Simulation summary

crystal, system, functional, remark, decadic logarithm of the reactive sticking coefficient at 300 °C in the absence of blocking by the layer
bond scission in HCOOH* to give HCO* and OH* on Ru(0001) with a pre-existing CH₂CHCHCH₂ adlayer of density 2.0 nm⁻², cell cross-section 1.02 nm^2, harmonic transition-state theory on RPBE//rev-vdW-DF2, any barrier to entering the layer is left out, -8.9
"*BH₃ → *BH₂ + *H on N(CH₃)₂*-precovered Mo(321), 3.6 N(CH₃)₂* nm⁻²", cell cross-section 1.11 nm^2, harmonic transition-state theory on optB88-vdW//rev-vdW-DF2, the same calculation in rev-vdW-DF2 missed its lab check on clean surfaces' barriers; any barrier to entering the layer is left out, 0.0
the reaction Rh(acac)(cod)* → Rh(CH3C(O)CHC(CH2)O)(cod)* + H* on Rh(211) precovered with 7.9 NH per nm², "1.78 nm² cell, acac: acetylacetonate, cod: 1,5-cyclooctadiene", harmonic transition-state theory on optB88-vdW//rev-vdW-DF2, "the same calculation in rev-vdW-DF2 missed its lab check on clean surfaces' barriers; any barrier to entering the layer is left out; may be too fast, as any rise to the separated fragments isn't counted", -2.1